{"formula": "Ti2SiGe", "sg": "Cmmm", "xc": "r2SCAN+rVV10", "D(E) averaged from about 0.2 eV below to about 0.2 eV above EF [states/eV per atom]": 0.563}
{"formula": "Si5C", "sg": "P3m1", "case": "-0.8% biaxial strain in the (0001) plane", "xc": "r2SCAN+rVV10", "D(E) averaged from about 0.2 eV below to about 0.2 eV above EF [states/eV per atom]": 0.094, "ΔE vs. the undeformed cell [meV per atom]": 1.450, "mean in-plane normal stress in the tension-positive convention [GPa]": -1.671}
{"formula": "cubic TaNiSi", "sg": "F-43m", "case": "external pressure of 10 GPa", "xc": "PBEsol", "D(E) averaged from about 0.2 eV below to about 0.2 eV above EF [states/eV per atom]": 0.709, "average Fermi velocity [10⁵ m/s]": 3.945, "isotropically averaged Drude plasma energy [eV]": 4.910, "(ρλ)_avg over directions [10⁻¹⁶ Ω m²]": 8.869}
{"formula": "cubic MgZrCuZn", "sg": "F-43m", "xc": "PBEsol", "D(E) averaged from about 0.2 eV below to about 0.2 eV above EF [states/eV per atom]": 0.410, "average Fermi velocity [10⁵ m/s]": 5.988, "Hill shear modulus [GPa]": 53.31, "Young's modulus (Voigt–Reuss–Hill average) [GPa]": 136.2, "C11 [GPa]": 145.8, "C12 [GPa]": 80.04}
{"formula": "tetragonal NaPVO4", "sg": "I-4", "case": "lattice parameters set to NaBVO4 values", "xc": "r2SCAN", "remark": "doubtful: the run may have ended in a false, metastable or unconverged electronic or spin state", "D(E) averaged from about 0.2 eV below to about 0.2 eV above EF [states/eV per atom]": 0.595, "spin polarisation in the vicinity of the Fermi level [%]": 100}
{"formula": "cubic HfCu3", "sg": "Pm-3m", "case": "lattice parameters set to VCu3 values", "xc": "rSCAN", "D(E) averaged from about 0.2 eV below to about 0.2 eV above EF [states/eV per atom]": 0.943, "average Fermi velocity [10⁵ m/s]": 3.444}
{"formula": "La6As3P", "sg": "Cm", "case": "+1.5% uniaxial strain along [100]", "xc": "rev-vdW-DF2", "D(E) averaged from about 0.2 eV below to about 0.2 eV above EF [states/eV per atom]": 0.792, "ΔE vs. the undeformed cell [meV per atom]": 1.094, "uniaxial normal stress (compression negative) [GPa]": 0.676}
{"formula": "MgGeZn3O5", "sg": "Imm2", "xc": "LDA", "D(E) averaged from about 0.2 eV below to about 0.2 eV above EF [states/eV per atom]": 0.058}
{"formula": "Co4Mn3Fe", "sg": "Im-3m", "xc": "HSE06", "D(E) averaged from about 0.2 eV below to about 0.2 eV above EF [states/eV per atom]": 0.443, "spin polarisation in the vicinity of the Fermi level [%]": -56.20, "largest on-site spin moment [μB]": 3.886}
{"formula": "YAgAs", "sg": "P63/mmc", "xc": "TM", "D(E) averaged from about 0.2 eV below to about 0.2 eV above EF [states/eV per atom]": 0.534}
{"formula": "ScPdPtSn", "sg": "F-43m", "xc": "optB86b-vdW", "D(E) averaged from about 0.2 eV below to about 0.2 eV above EF [states/eV per atom]": 0.491, "average Fermi velocity [10⁵ m/s]": 5.479}
{"formula": "rhombohedral Y2GeC", "sg": "R-3m", "xc": "HSE06", "D(E) averaged from about 0.2 eV below to about 0.2 eV above EF [states/eV per atom]": 0.167, "average Fermi velocity [10⁵ m/s]": 9.729}